Simulation summary

MgZn3S4 (space group P-43m), As on S's site / r²SCAN, against HSE06's band edges / donor depth below Ec 2.95 eV / acceptor charge transition level referenced to the VBM 1.52 eV / depth of the deepest CTL from the closest band edge 1.52 eV
PbCsPS4 (space group No. 62) / DFT (r2SCAN) / STH level depth 1.46 eV / self-trapping energy EST of a hole 0.44 eV
TaSn3Hf12O32 (space group No. 5) / DFT (r2SCAN) / rigidity modulus 78 GPa / Young's modulus 205 GPa
HfBaN2 (space group No. 129) / DFT (r2SCAN) / electron density-of-states effective mass 1.00 m0 / valence-band DOS effective mass 2.96 m0 / minimum energy separation to the next conduction band for states near the CBM 0.10 eV / smallest principal value of the conduction-band effective mass tensor 0.22 m0 / energy separation between the CBM and the opposite-spin conduction band edge 0.00 eV / interband spacing to the next-higher band at the electron band edge 0.14 eV